MACE-MPA-0 (machine-learned potential) gives β-lithium metagallate an energy relative to the R-3m structure of -59.66 meV/atom.
AM05 gives ordered Mg0.75Zn0.25O in #123 (remark: doubtful: it includes the strain energy of another functional's geometry) an energy relative to the R-3m structure of -2.77 meV/atom.
PBE+D4 gives CuPt-ordered In0.5Ga0.5Sb (remark: doubtful: it includes the strain energy of another functional's geometry) an energy relative to the R-3m structure of -65.56 meV/atom.
PET-OMat-S (machine-learned potential) predicts that Ni3Fe in #225 has an energy relative to the R-3m structure of 48.61 meV/atom.